DFT results

NiAs-type MgTe (space group P63/mmc), (10-10) surface by r2SCAN+rVV10 → surface energy 0.61 J/m²
Cu2HfSn (11-20) surface (space group P63/mmc) by DFT (r2SCAN) → surface energy 1.41 J/m²
Gd8InAl7O24 (201) surface (space group P-1) by DFT (r2SCAN) → surface energy 1.49 J/m²
Be8HgCd7Ge16P32 (103) surface (space group I-4) by DFT (r2SCAN) (remark: may be polar) → surface energy 0.86 J/m²